First-principles data

We ran r2SCAN+rVV10 on Rb6Au3IBr2 [C2/m, no. 12] and found that its mean net atomic charge of Rb from Bader analysis is 0.81 e, its mean net atomic charge of Au from Bader analysis is -0.79 e, its mean net atomic charge of I from Bader analysis is -0.80 e and its mean net atomic charge of Br from Bader analysis is -0.84 e. We ran r²SCAN on ScCrSi [Pnma, no. 62] and found that its mean net atomic charge of Sc from Bader analysis is 1.53 e, its mean net atomic charge of Cr from Bader analysis is 0.29 e and its mean net atomic charge of Si from Bader analysis is -1.82 e. When Cr2P5O16 [P2/c, no. 13] is calculated with r2SCAN+U, the mean net atomic charge of Cr from Bader analysis is 2.13 e, the mean net atomic charge of P from Bader analysis is 3.90 e and the mean net atomic charge of O from Bader analysis is -1.48 e. We ran r²SCAN on ScRhCu4 [F-43m] and found that its mean net atomic charge of Sc from Bader analysis is 1.64 e, its mean net atomic charge of Rh from Bader analysis is -0.76 e and its mean net atomic charge of Cu from Bader analysis is -0.22 e.